Simulation summary

formula  symmetry  method  formation enthalpy [eV/atom]
Cu2CdTiS2Se2  Fmm2  HSE06  -0.79